Relaxed structures from a DFT study of the ligand transfer F* + Al(NMe2)3 → NMe2* + AlF(NMe2)2, which hands NMe2 to a top Zn atom (originally bonded to 4 F and 1 O) on fluorinated wurtzite ZnO(10-10), with 11.9 F per nm²

They can include metastable forms and reference structures, such as a clean host or a free molecule. Learned potentials proposed many of the starting structures, and made any amorphous part.

A slab (AlC6F32H18N3O48Zn64), relaxed in r2SCAN+rVV10 with the first 72 atoms held:
172
Lattice="12.232 0 0 -5.4269 10.9622 0 0 0 30" pbc="T T F"
F 7.604 2.604 6
F 3.189 5.344 6
F -1.225 8.085 6
F 6.592 10.825 6
F 5.708 0.108 6.566
F 1.293 2.848 6.566
F 9.11 5.589 6.566
F 4.696 8.329 6.566
Zn 0.763 1.065 7.164
Zn 8.58 3.806 7.164
Zn 4.166 6.546 7.164
Zn -0.249 9.287 7.164
Zn 6.806 1.475 7.353
Zn 2.391 4.216 7.353
Zn -2.023 6.957 7.353
Zn 5.794 9.697 7.353
O 2.419 0.333 7.753
O 10.237 3.073 7.753
O 5.822 5.814 7.753
O 1.407 8.554 7.753
F 8.484 0.379 7.923
F 4.069 3.119 7.923
F -0.345 5.86 7.923
F 7.472 8.6 7.923
O 11.643 0.29 8.563
Zn 10.093 1.431 8.645
O 7.228 3.031 8.563
Zn 5.678 4.171 8.645
O 2.813 5.771 8.563
Zn 1.264 6.912 8.645
O -1.601 8.512 8.563
Zn -3.151 9.652 8.645
Zn 3.641 1.34 8.679
Zn -0.774 4.081 8.679
Zn 7.043 6.822 8.679
Zn 2.629 9.562 8.679
F 5.519 0.695 8.988
F 1.105 3.436 8.988
F 8.922 6.176 8.988
F 4.507 8.917 8.988
Zn 12.2 0.006 10.413
Zn 7.785 2.747 10.413
Zn 3.371 5.487 10.413
Zn -1.044 8.228 10.413
O 9.46 1.704 10.505
O 5.045 4.444 10.505
O 0.63 7.185 10.505
O -3.784 9.925 10.505
O 3.331 1.725 10.573
O -1.083 4.466 10.573
O 6.734 7.206 10.573
O 2.319 9.947 10.573
Zn 6.114 0.017 10.766
Zn 1.699 2.757 10.766
Zn -2.716 5.498 10.766
Zn 5.102 8.238 10.766
Zn 9.171 0.023 11.44
Zn 10.832 2.724 11.447
Zn 4.756 2.763 11.44
Zn 0.342 5.504 11.44
Zn 6.417 5.465 11.447
Zn -4.073 8.244 11.44
Zn 2.002 8.205 11.447
Zn -2.412 10.946 11.447
O 0.27 1.677 11.48
O 6.446 1.766 11.519
O 8.087 4.417 11.48
O 2.031 4.507 11.519
O -2.384 7.247 11.519
O 3.673 7.158 11.48
O -0.742 9.898 11.48
O 5.433 9.988 11.519
O 2.491 0.278 13.35
O 8.649 0.361 13.334
Zn 0.806 1.303 13.327
O 10.291 3.025 13.345
O 4.257 3.145 13.312
O -0.158 5.885 13.295
Zn 4.21 6.826 13.344
O 1.451 8.485 13.348
O 7.667 8.596 13.325
Zn -0.219 9.532 13.341
Zn 6.988 1.414 13.362
Zn 8.617 4.088 13.355
Zn 2.59 4.182 13.365
O 5.898 5.797 13.352
Zn -1.851 6.881 13.382
Zn 5.99 9.621 13.372
Zn 3.914 1.389 14.021
Zn -0.477 4.107 13.978
Zn 7.358 6.838 14.086
Zn 2.882 9.568 14.052
O 5.55 0.342 14.193
O 1.159 3.069 14.155
O 4.547 8.577 14.226
O 11.688 0.33 14.347
O 7.251 3.078 14.323
O 2.842 5.846 14.336
O 8.988 5.801 14.277
Zn 10.006 1.349 14.391
Zn 5.585 4.132 14.416
O -1.549 8.538 14.373
Zn -3.23 9.577 14.43
Zn 1.135 6.836 14.46
F -0.939 4.868 15.736
F 3.342 2.027 15.835
F 6.737 7.546 15.858
F 2.122 9.922 15.887
Zn 1.455 2.711 16.031
Zn 4.872 8.225 16.117
Zn 0.36 10.955 16.073
Zn 0.116 0.101 16.193
O 9.416 1.641 16.249
Zn 7.87 2.81 16.166
Zn 9.406 5.378 16.19
Zn 3.478 5.615 16.184
Zn -0.941 8.268 16.235
O 5.008 4.44 16.266
O -3.785 9.895 16.285
O 0.623 7.117 16.375
F 1.877 4.482 16.789
F 6.26 1.746 16.874
F -2.545 7.215 16.931
F 5.34 9.985 16.927
O 8.029 4.465 17.021
O 0.233 1.781 17.051
O 3.589 7.281 17.058
O -0.784 9.938 17.087
Zn 4.599 2.866 17.445
Zn 1.981 8.265 17.383
Zn 9.173 0.209 17.547
Zn 10.79 2.522 17.542
Zn 8.02 8.324 17.47
Zn 6.39 5.198 17.62
Zn 0.263 5.565 17.58
Zn -2.437 10.674 17.662
F -1.386 4.383 18.007
F 3.503 1.508 18.281
F 6.901 6.971 18.287
F 2.715 9.858 18.343
F 5.405 3.998 18.814
F -3.421 9.47 18.844
F 9.971 1.374 18.871
H 2.824 6.152 19.008
F 0.814 8.112 18.999
H 2.664 4.387 19.119
N 0.856 5.454 19.503
H -2.178 5.835 19.462
C 2.338 5.338 19.551
H 0.594 3.347 19.733
H -3.214 7.217 19.866
C 0.316 4.282 20.233
H -0.766 4.332 20.307
C -2.48 6.505 20.267
Al 0.384 7.116 20.361
H 2.904 8.547 20.475
H 2.688 5.366 20.588
N -1.353 7.194 20.85
H 9.218 5.902 21.019
H 0.739 4.254 21.244
H -2.445 8.926 21.357
C 2.788 8.208 21.505
H 3.626 7.534 21.744
N 1.507 7.574 21.706
C -1.792 8.174 21.823
H 2.898 9.089 22.155
H -0.941 8.691 22.268
H -2.372 7.699 22.629
C 1.3 7.178 23.077
H 0.317 6.721 23.206
H 2.057 6.45 23.413
H 1.37 8.038 23.759

A slab (AlC6F32H18N3O48Zn64, net moment 0.5 μB), relaxed in r2SCAN+rVV10 with the first 72 atoms held:
172
Lattice="12.232 0 0 -5.4269 10.9622 0 0 0 30" pbc="T T F"
F 7.604 2.604 6
F 3.189 5.344 6
F -1.225 8.085 6
F 6.592 10.825 6
F 5.708 0.108 6.566
F 1.293 2.848 6.566
F 9.11 5.589 6.566
F 4.696 8.329 6.566
Zn 0.763 1.065 7.164
Zn 8.58 3.806 7.164
Zn 4.166 6.546 7.164
Zn -0.249 9.287 7.164
Zn 6.806 1.475 7.353
Zn 2.391 4.216 7.353
Zn -2.023 6.957 7.353
Zn 5.794 9.697 7.353
O 2.419 0.333 7.753
O 10.237 3.073 7.753
O 5.822 5.814 7.753
O 1.407 8.554 7.753
F 8.484 0.379 7.923
F 4.069 3.119 7.923
F -0.345 5.86 7.923
F 7.472 8.6 7.923
O 11.643 0.29 8.563
Zn 10.093 1.431 8.645
O 7.228 3.031 8.563
Zn 5.678 4.171 8.645
O 2.813 5.771 8.563
Zn 1.264 6.912 8.645
O -1.601 8.512 8.563
Zn -3.151 9.652 8.645
Zn 3.641 1.34 8.679
Zn -0.774 4.081 8.679
Zn 7.043 6.822 8.679
Zn 2.629 9.562 8.679
F 5.519 0.695 8.988
F 1.105 3.436 8.988
F 8.922 6.176 8.988
F 4.507 8.917 8.988
Zn 12.2 0.006 10.413
Zn 7.785 2.747 10.413
Zn 3.371 5.487 10.413
Zn -1.044 8.228 10.413
O 9.46 1.704 10.505
O 5.045 4.444 10.505
O 0.63 7.185 10.505
O -3.784 9.925 10.505
O 3.331 1.725 10.573
O -1.083 4.466 10.573
O 6.734 7.206 10.573
O 2.319 9.947 10.573
Zn 6.114 0.017 10.766
Zn 1.699 2.757 10.766
Zn -2.716 5.498 10.766
Zn 5.102 8.238 10.766
Zn 9.171 0.023 11.44
Zn 10.832 2.724 11.447
Zn 4.756 2.763 11.44
Zn 0.342 5.504 11.44
Zn 6.417 5.465 11.447
Zn -4.073 8.244 11.44
Zn 2.002 8.205 11.447
Zn -2.412 10.946 11.447
O 0.27 1.677 11.48
O 6.446 1.766 11.519
O 8.087 4.417 11.48
O 2.031 4.507 11.519
O -2.384 7.247 11.519
O 3.673 7.158 11.48
O -0.742 9.898 11.48
O 5.433 9.988 11.519
O 8.649 0.36 13.335
Zn 0.806 1.302 13.325
O 10.291 3.025 13.347
O 4.257 3.145 13.313
O -0.158 5.884 13.297
Zn 4.211 6.825 13.343
O 1.452 8.485 13.349
O 7.667 8.595 13.327
Zn -0.219 9.532 13.34
O 2.491 0.278 13.351
Zn 6.989 1.414 13.361
Zn 8.617 4.087 13.353
Zn 2.59 4.181 13.364
O 5.899 5.796 13.353
Zn -1.851 6.881 13.38
Zn 5.99 9.621 13.371
Zn 3.915 1.389 14.021
Zn -0.476 4.106 13.98
Zn 7.359 6.837 14.086
Zn 2.883 9.568 14.052
O 5.551 0.341 14.194
O 1.16 3.068 14.157
O 4.548 8.576 14.228
O 11.69 0.329 14.348
O 7.253 3.077 14.324
O 2.843 5.845 14.337
O 8.989 5.8 14.279
Zn 10.007 1.349 14.39
Zn 5.586 4.131 14.415
O -1.548 8.538 14.373
Zn -3.228 9.577 14.428
Zn 1.136 6.835 14.457
F -0.934 4.866 15.744
F 3.345 2.022 15.839
F 6.74 7.543 15.862
F 2.126 9.921 15.892
Zn 1.456 2.705 16.03
Zn 4.872 8.223 16.117
Zn 0.36 10.954 16.072
Zn 0.118 0.1 16.193
O 9.418 1.637 16.25
Zn 7.872 2.808 16.166
Zn 9.405 5.376 16.188
Zn 3.481 5.613 16.182
Zn -0.939 8.266 16.232
O 5.011 4.438 16.267
O -3.781 9.895 16.286
O 0.626 7.116 16.375
F 1.88 4.477 16.791
F 6.263 1.742 16.878
F -2.539 7.21 16.936
F 5.345 9.981 16.931
O 8.034 4.459 17.027
O 0.237 1.778 17.056
O 3.592 7.277 17.062
O -0.778 9.934 17.09
Zn 4.602 2.862 17.444
Zn 1.983 8.265 17.375
Zn 9.175 0.203 17.546
Zn 10.79 2.516 17.541
Zn 8.023 8.321 17.464
Zn 6.392 5.195 17.617
Zn 0.263 5.556 17.569
Zn -2.434 10.671 17.659
F -1.382 4.376 18.015
F 3.508 1.503 18.284
F 6.914 6.964 18.291
F 2.724 9.848 18.347
F 5.404 3.997 18.815
F -3.409 9.458 18.844
F 9.971 1.367 18.872
H 2.825 6.155 19.001
F 0.811 8.116 18.999
H 2.668 4.39 19.116
C 2.341 5.341 19.547
N 0.858 5.453 19.499
H -2.179 5.821 19.47
H 0.602 3.347 19.732
H -3.212 7.208 19.864
C 0.323 4.281 20.232
H -0.76 4.328 20.308
C -2.481 6.496 20.27
Al 0.385 7.112 20.348
H 2.906 8.538 20.474
H 2.692 5.37 20.583
N -1.354 7.188 20.851
H 9.216 5.901 21.026
H 0.748 4.255 21.242
H -2.435 8.931 21.336
C 2.784 8.206 21.506
N 1.499 7.578 21.705
H 3.616 7.528 21.753
C -1.792 8.178 21.813
H 2.893 9.089 22.152
H -0.94 8.692 22.259
H -2.381 7.712 22.617
C 1.283 7.191 23.077
H 0.296 6.744 23.205
H 2.032 6.457 23.416
H 1.361 8.054 23.755

A slab (AlC6F32H18N3O48Zn64), relaxed in r2SCAN+rVV10 with the first 72 atoms held:
172
Lattice="12.232 0 0 -5.4269 10.9622 0 0 0 30" pbc="T T F"
F 7.604 2.604 6
F 3.189 5.344 6
F -1.225 8.085 6
F 6.592 10.825 6
F 5.708 0.108 6.566
F 1.293 2.848 6.566
F 9.11 5.589 6.566
F 4.696 8.329 6.566
Zn 0.763 1.065 7.164
Zn 8.58 3.806 7.164
Zn 4.166 6.546 7.164
Zn -0.249 9.287 7.164
Zn 6.806 1.475 7.353
Zn 2.391 4.216 7.353
Zn -2.023 6.957 7.353
Zn 5.794 9.697 7.353
O 2.419 0.333 7.753
O 10.237 3.073 7.753
O 5.822 5.814 7.753
O 1.407 8.554 7.753
F 8.484 0.379 7.923
F 4.069 3.119 7.923
F -0.345 5.86 7.923
F 7.472 8.6 7.923
O 11.643 0.29 8.563
Zn 10.093 1.431 8.645
O 7.228 3.031 8.563
Zn 5.678 4.171 8.645
O 2.813 5.771 8.563
Zn 1.264 6.912 8.645
O -1.601 8.512 8.563
Zn -3.151 9.652 8.645
Zn 3.641 1.34 8.679
Zn -0.774 4.081 8.679
Zn 7.043 6.822 8.679
Zn 2.629 9.562 8.679
F 5.519 0.695 8.988
F 1.105 3.436 8.988
F 8.922 6.176 8.988
F 4.507 8.917 8.988
Zn 12.2 0.006 10.413
Zn 7.785 2.747 10.413
Zn 3.371 5.487 10.413
Zn -1.044 8.228 10.413
O 9.46 1.704 10.505
O 5.045 4.444 10.505
O 0.63 7.185 10.505
O -3.784 9.925 10.505
O 3.331 1.725 10.573
O -1.083 4.466 10.573
O 6.734 7.206 10.573
O 2.319 9.947 10.573
Zn 6.114 0.017 10.766
Zn 1.699 2.757 10.766
Zn -2.716 5.498 10.766
Zn 5.102 8.238 10.766
Zn 9.171 0.023 11.44
Zn 10.832 2.724 11.447
Zn 4.756 2.763 11.44
Zn 0.342 5.504 11.44
Zn 6.417 5.465 11.447
Zn -4.073 8.244 11.44
Zn 2.002 8.205 11.447
Zn -2.412 10.946 11.447
O 0.27 1.677 11.48
O 6.446 1.766 11.519
O 8.087 4.417 11.48
O 2.031 4.507 11.519
O -2.384 7.247 11.519
O 3.673 7.158 11.48
O -0.742 9.898 11.48
O 5.433 9.988 11.519
O 2.5 0.284 13.344
O 8.635 0.351 13.335
Zn 0.811 1.299 13.324
O 10.265 2.999 13.299
O 4.268 3.157 13.313
O -0.169 5.853 13.341
Zn 4.215 6.842 13.345
O 1.441 8.462 13.346
O 7.667 8.611 13.32
Zn -0.215 9.534 13.342
Zn 6.985 1.421 13.369
Zn 8.623 4.089 13.355
Zn 2.598 4.192 13.364
O 5.898 5.805 13.353
Zn -1.845 6.889 13.379
Zn 5.99 9.637 13.375
Zn 3.917 1.401 14.016
Zn -0.487 4.058 13.959
Zn 2.865 9.562 14.05
O 1.177 3.067 14.138
Zn 7.348 6.859 14.077
O 5.545 0.341 14.202
O 4.545 8.593 14.232
O 11.689 0.342 14.349
O 7.255 3.087 14.329
O 8.978 5.821 14.265
O 2.856 5.856 14.339
Zn 9.999 1.353 14.385
Zn 5.593 4.141 14.424
O -1.54 8.539 14.383
Zn -3.224 9.585 14.423
Zn 1.142 6.824 14.482
F -1.264 4.303 15.733
F 3.366 2.042 15.834
F 6.736 7.572 15.857
F 2.026 9.829 15.866
Zn 1.474 2.727 16.019
Zn 4.878 8.279 16.126
Zn 0.32 10.943 16.086
Zn 0.117 0.168 16.206
O 9.445 1.664 16.233
Zn 7.886 2.803 16.167
Zn 9.358 5.419 16.167
Zn 3.525 5.636 16.177
Zn -0.945 8.253 16.25
O 5.046 4.456 16.288
O -3.79 9.938 16.257
O 0.61 7.087 16.41
F 1.915 4.504 16.743
F 6.267 1.73 16.855
F -2.593 7.245 16.896
F 5.384 10.008 16.975
O 0.231 1.847 17.053
O 8.086 4.428 17.077
O 3.601 7.306 17.052
O -0.798 9.916 17.132
Zn 10.823 2.774 17.427
Zn 4.636 2.868 17.448
Zn 2.016 8.322 17.37
Zn 7.98 8.373 17.451
Zn 9.291 0.331 17.631
Zn 6.448 5.182 17.646
Zn -2.462 10.698 17.644
Zn 0.493 5.653 17.76
F -1.158 4.627 18.096
F 3.525 1.514 18.275
F 6.926 6.971 18.287
F 2.777 9.946 18.298
F 10.031 1.636 18.829
F 5.522 3.929 18.825
F -3.567 9.588 18.815
H 3.278 5.956 18.947
H 3.008 4.195 18.975
F 1.017 8.01 19.079
C 2.787 5.139 19.482
H -1.423 8.325 19.459
H 0.947 3.248 19.586
N 1.326 5.346 19.556
H -2.63 7.05 19.747
C 0.743 4.139 20.191
C -1.879 7.701 20.229
H -0.333 4.248 20.299
H 3.548 7.924 20.292
H 3.221 5.073 20.485
Al 0.868 6.965 20.473
N -0.88 6.927 20.925
H -2.431 8.367 20.905
H 1.196 3.98 21.176
C 3.378 7.97 21.37
H -2.203 5.424 21.589
N 2.074 7.455 21.723
H 3.491 9.021 21.671
H 4.184 7.405 21.86
C -1.451 6.128 21.98
H -0.687 5.54 22.494
H -1.96 6.751 22.731
C 1.8 7.584 23.134
H 0.794 7.236 23.37
H 1.876 8.631 23.464
H 2.514 7.007 23.74

A slab (AlC6F32H18N3O48Zn64, net moment 0.3 μB), relaxed in r2SCAN+rVV10 with the first 72 atoms held:
172
Lattice="12.232 0 0 -5.4269 10.9622 0 0 0 30" pbc="T T F"
F 7.604 2.604 6
F 3.189 5.344 6
F -1.225 8.085 6
F 6.592 10.825 6
F 5.708 0.108 6.566
F 1.293 2.848 6.566
F 9.11 5.589 6.566
F 4.696 8.329 6.566
Zn 0.763 1.065 7.164
Zn 8.58 3.806 7.164
Zn 4.166 6.546 7.164
Zn -0.249 9.287 7.164
Zn 6.806 1.475 7.353
Zn 2.391 4.216 7.353
Zn -2.023 6.957 7.353
Zn 5.794 9.697 7.353
O 2.419 0.333 7.753
O 10.237 3.073 7.753
O 5.822 5.814 7.753
O 1.407 8.554 7.753
F 8.484 0.379 7.923
F 4.069 3.119 7.923
F -0.345 5.86 7.923
F 7.472 8.6 7.923
O 11.643 0.29 8.563
Zn 10.093 1.431 8.645
O 7.228 3.031 8.563
Zn 5.678 4.171 8.645
O 2.813 5.771 8.563
Zn 1.264 6.912 8.645
O -1.601 8.512 8.563
Zn -3.151 9.652 8.645
Zn 3.641 1.34 8.679
Zn -0.774 4.081 8.679
Zn 7.043 6.822 8.679
Zn 2.629 9.562 8.679
F 5.519 0.695 8.988
F 1.105 3.436 8.988
F 8.922 6.176 8.988
F 4.507 8.917 8.988
Zn 12.2 0.006 10.413
Zn 7.785 2.747 10.413
Zn 3.371 5.487 10.413
Zn -1.044 8.228 10.413
O 9.46 1.704 10.505
O 5.045 4.444 10.505
O 0.63 7.185 10.505
O -3.784 9.925 10.505
O 3.331 1.725 10.573
O -1.083 4.466 10.573
O 6.734 7.206 10.573
O 2.319 9.947 10.573
Zn 6.114 0.017 10.766
Zn 1.699 2.757 10.766
Zn -2.716 5.498 10.766
Zn 5.102 8.238 10.766
Zn 9.171 0.023 11.44
Zn 10.832 2.724 11.447
Zn 4.756 2.763 11.44
Zn 0.342 5.504 11.44
Zn 6.417 5.465 11.447
Zn -4.073 8.244 11.44
Zn 2.002 8.205 11.447
Zn -2.412 10.946 11.447
O 0.27 1.677 11.48
O 6.446 1.766 11.519
O 8.087 4.417 11.48
O 2.031 4.507 11.519
O -2.384 7.247 11.519
O 3.673 7.158 11.48
O -0.742 9.898 11.48
O 5.433 9.988 11.519
O 2.501 0.284 13.346
O 8.636 0.35 13.336
Zn 0.812 1.3 13.323
O 10.267 3 13.301
O 4.268 3.157 13.315
O -0.169 5.852 13.344
Zn 4.215 6.841 13.344
O 1.443 8.462 13.347
O 7.668 8.611 13.321
Zn -0.214 9.533 13.341
Zn 6.986 1.42 13.368
Zn 8.623 4.087 13.353
Zn 2.598 4.192 13.363
O 5.898 5.804 13.354
Zn -1.844 6.889 13.377
Zn 5.99 9.638 13.373
Zn 3.92 1.4 14.015
Zn -0.487 4.058 13.965
Zn 2.868 9.562 14.048
O 1.178 3.068 14.143
Zn 7.347 6.86 14.075
O 5.547 0.34 14.203
O 4.547 8.592 14.233
O 11.692 0.341 14.35
O 7.258 3.085 14.332
O 8.977 5.821 14.262
O 2.859 5.854 14.343
Zn 10.001 1.352 14.383
Zn 5.595 4.139 14.421
O -1.538 8.537 14.385
Zn -3.221 9.585 14.422
Zn 1.145 6.823 14.48
F -1.266 4.299 15.743
F 3.372 2.038 15.837
F 6.739 7.566 15.861
F 2.03 9.827 15.867
Zn 1.48 2.723 16.021
Zn 4.88 8.277 16.126
Zn 0.321 10.941 16.085
Zn 0.121 0.167 16.205
O 9.451 1.661 16.234
Zn 7.89 2.798 16.167
Zn 9.35 5.417 16.159
Zn 3.533 5.635 16.177
Zn -0.94 8.249 16.248
O 5.053 4.455 16.288
O -3.786 9.936 16.259
O 0.617 7.084 16.413
F 1.93 4.497 16.758
F 6.271 1.726 16.859
F -2.584 7.237 16.902
F 5.391 10.004 16.979
O 0.239 1.843 17.058
O 8.096 4.42 17.085
O 3.606 7.304 17.058
O -0.79 9.909 17.135
Zn 10.827 2.771 17.423
Zn 4.64 2.863 17.445
Zn 2.019 8.323 17.362
Zn 7.986 8.368 17.446
Zn 9.298 0.328 17.631
Zn 6.454 5.175 17.645
Zn -2.456 10.695 17.64
Zn 0.505 5.645 17.758
F -1.133 4.613 18.113
F 3.531 1.509 18.278
F 6.945 6.961 18.291
F 2.786 9.941 18.298
F 10.039 1.631 18.83
F 5.52 3.928 18.826
F -3.548 9.572 18.816
H 3.021 4.209 18.993
H 3.286 5.97 18.953
F 1.018 8.023 19.083
C 2.798 5.156 19.493
H -1.423 8.315 19.466
H 0.959 3.261 19.612
N 1.335 5.359 19.566
H -2.622 7.041 19.786
C 0.756 4.156 20.211
C -1.872 7.703 20.249
H -0.319 4.262 20.322
H 3.533 7.987 20.271
H 3.232 5.097 20.497
Al 0.882 6.978 20.471
H -2.419 8.378 20.92
N -0.865 6.945 20.95
H 1.213 4.005 21.197
C 3.381 8.015 21.352
H -2.179 5.453 21.647
N 2.088 7.481 21.72
H 3.488 9.062 21.669
H 4.2 7.449 21.821
C -1.422 6.159 22.022
H -0.652 5.576 22.533
H -1.922 6.792 22.77
C 1.841 7.58 23.137
H 0.84 7.225 23.386
H 1.923 8.619 23.488
H 2.568 6.991 23.716

A slab (AlC6F32H18N3O48Zn64), relaxed in r2SCAN+rVV10 with the first 72 atoms held:
172
Lattice="12.232 0 0 -5.4269 10.9622 0 0 0 30" pbc="T T F"
F 7.604 2.604 6
F 3.189 5.344 6
F -1.225 8.085 6
F 6.592 10.825 6
F 5.708 0.108 6.566
F 1.293 2.848 6.566
F 9.11 5.589 6.566
F 4.696 8.329 6.566
Zn 0.763 1.065 7.164
Zn 8.58 3.806 7.164
Zn 4.166 6.546 7.164
Zn -0.249 9.287 7.164
Zn 6.806 1.475 7.353
Zn 2.391 4.216 7.353
Zn -2.023 6.957 7.353
Zn 5.794 9.697 7.353
O 2.419 0.333 7.753
O 10.237 3.073 7.753
O 5.822 5.814 7.753
O 1.407 8.554 7.753
F 8.484 0.379 7.923
F 4.069 3.119 7.923
F -0.345 5.86 7.923
F 7.472 8.6 7.923
O 11.643 0.29 8.563
Zn 10.093 1.431 8.645
O 7.228 3.031 8.563
Zn 5.678 4.171 8.645
O 2.813 5.771 8.563
Zn 1.264 6.912 8.645
O -1.601 8.512 8.563
Zn -3.151 9.652 8.645
Zn 3.641 1.34 8.679
Zn -0.774 4.081 8.679
Zn 7.043 6.822 8.679
Zn 2.629 9.562 8.679
F 5.519 0.695 8.988
F 1.105 3.436 8.988
F 8.922 6.176 8.988
F 4.507 8.917 8.988
Zn 12.2 0.006 10.413
Zn 7.785 2.747 10.413
Zn 3.371 5.487 10.413
Zn -1.044 8.228 10.413
O 9.46 1.704 10.505
O 5.045 4.444 10.505
O 0.63 7.185 10.505
O -3.784 9.925 10.505
O 3.331 1.725 10.573
O -1.083 4.466 10.573
O 6.734 7.206 10.573
O 2.319 9.947 10.573
Zn 6.114 0.017 10.766
Zn 1.699 2.757 10.766
Zn -2.716 5.498 10.766
Zn 5.102 8.238 10.766
Zn 9.171 0.023 11.44
Zn 10.832 2.724 11.447
Zn 4.756 2.763 11.44
Zn 0.342 5.504 11.44
Zn 6.417 5.465 11.447
Zn -4.073 8.244 11.44
Zn 2.002 8.205 11.447
Zn -2.412 10.946 11.447
O 0.27 1.677 11.48
O 6.446 1.766 11.519
O 8.087 4.417 11.48
O 2.031 4.507 11.519
O -2.384 7.247 11.519
O 3.673 7.158 11.48
O -0.742 9.898 11.48
O 5.433 9.988 11.519
O 2.5 0.285 13.345
O 8.635 0.351 13.335
Zn 0.812 1.301 13.325
O 10.265 2.999 13.298
O 4.268 3.158 13.313
O -0.17 5.851 13.342
Zn 4.215 6.842 13.345
O 1.442 8.462 13.345
O 7.668 8.613 13.32
Zn -0.215 9.534 13.343
Zn 6.986 1.422 13.369
Zn 8.624 4.09 13.355
Zn 2.598 4.192 13.364
O 5.898 5.805 13.353
Zn -1.845 6.891 13.379
Zn 5.99 9.638 13.374
Zn 3.918 1.401 14.015
Zn -0.489 4.058 13.964
Zn 2.866 9.562 14.049
O 1.176 3.069 14.143
Zn 7.347 6.861 14.075
O 5.545 0.342 14.201
O 4.546 8.593 14.232
O 11.69 0.342 14.348
O 7.257 3.087 14.331
O 8.976 5.822 14.264
O 2.857 5.855 14.34
Zn 9.999 1.354 14.384
Zn 5.594 4.14 14.423
O -1.539 8.539 14.384
Zn -3.222 9.586 14.424
Zn 1.143 6.823 14.48
F -1.286 4.284 15.734
F 3.369 2.044 15.833
F 6.738 7.571 15.857
F 2.023 9.829 15.863
Zn 1.479 2.73 16.024
Zn 4.88 8.279 16.128
Zn 0.319 10.947 16.085
Zn 0.119 0.169 16.205
O 9.446 1.662 16.231
Zn 7.889 2.802 16.169
Zn 9.35 5.422 16.165
Zn 3.528 5.637 16.177
O 5.048 4.457 16.288
Zn -0.942 8.252 16.251
O -3.789 9.938 16.258
O 0.613 7.086 16.406
F 1.924 4.504 16.756
F 6.267 1.732 16.855
F -2.589 7.243 16.901
F 5.39 10.007 16.976
O 0.235 1.847 17.053
O 8.088 4.426 17.082
O 3.603 7.307 17.054
O -0.798 9.916 17.128
Zn 10.827 2.779 17.423
Zn 4.635 2.868 17.448
Zn 2.018 8.327 17.361
Zn 7.982 8.371 17.45
Zn 9.298 0.334 17.632
Zn 6.449 5.179 17.649
Zn -2.461 10.697 17.646
Zn 0.508 5.664 17.771
F -1.134 4.627 18.097
F 3.525 1.514 18.275
F 6.931 6.969 18.284
F 2.784 9.948 18.293
F 10.037 1.641 18.826
F 5.517 3.931 18.826
F -3.556 9.577 18.817
H 3.295 5.937 18.944
H 2.988 4.182 19.006
F 0.995 8.034 19.057
C 2.791 5.141 19.496
H -1.436 8.309 19.478
H 0.916 3.29 19.65
N 1.334 5.38 19.573
H -2.616 7.034 19.857
C 0.73 4.198 20.235
H 3.57 7.955 20.174
H -0.344 4.329 20.343
C -1.862 7.715 20.288
H 3.228 5.086 20.498
Al 0.899 7.017 20.475
H -2.403 8.406 20.949
N -0.831 6.989 20.99
H 1.182 4.053 21.223
C 3.449 8.01 21.258
H 3.602 9.059 21.549
H 4.262 7.425 21.715
N 2.147 7.534 21.671
H -2.118 5.511 21.772
C -1.356 6.235 22.1
H -0.568 5.675 22.61
H -1.839 6.888 22.842
C 1.933 7.696 23.088
H 0.925 7.389 23.369
H 2.058 8.745 23.396
H 2.649 7.105 23.678
